DFT results

crystal	symmetry	case	functional	remark	specific surface energy [J/m²]
InSn3Bi	P21/m	(100) surface, 7.7 Å film	mBEEF	doubtful: it includes the strain energy of another functional's geometry	0.27
(010) orthorhombic manganese boride Mn$_{2}$B surface	Fddd, #70	5.3 Å film	PET-OMat-S (machine-learned potential)	-	2.96
HfTiGe	I4/mmm	(001) surface, 14.7 Å film	WC	doubtful: it includes the strain energy of another functional's geometry	2.00
(100) tetragonal silver copper indium selenide Ag$_{2}$CuInSe$_{4}$ surface	I$\bar{4}$2m, #121	10.7 Å film	optB88-vdW	doubtful: it includes the strain energy of another functional's geometry	0.44
VTe4	P4/mcc	(100) surface, 12.7 Å film	PET-MAD-S 1.6 (machine-learned potential)	-	0.07
InLi$_2$RbCl$_6$	R-3	(11-20)-oriented surface, 12.7 Å slab	HSEsol+SOC	doubtful: it includes the strain energy of another functional's geometry	0.21
hexagonal Au$_{2}$Sn$_{3}$ intermetallic	P6$_{3}$/mmc, #194	(0001) facet, 6.6 Å film	HSE06	doubtful: it includes the strain energy of another functional's geometry	0.57
tetragonal Ti$_{4}$NiZn intermetallic	P4/mmm, #123	(110) facet, 4.2 Å film	r2SCAN+rVV10	doubtful: it includes the strain energy of another functional's geometry	2.20